1. mono-F-terminated Ge(110), one F per top-layer Ge, etch step (*Ge)(*GeF)2GeF + Br2(g) → (*Ge)(*GeF)GeBrF + *GeBrF (Br2 breaking the Ge-Ge chain bond), surface area of 1.36 nm² per cell: r²SCAN+rVV10 Ge-Br distance at the transition state (a bond that the reaction forms, shorter of two) 2.56 Å, Ge-Br distance at the transition state (a bond that the reaction forms, longer of two) 2.76 Å, Br-Br distance at the transition state, a bond that the reaction breaks 2.56 Å, Ge-Ge distance at the transition state, a bond that the reaction breaks 2.67 Å, lower bound on the imaginary frequency of the transition state 217 cm-1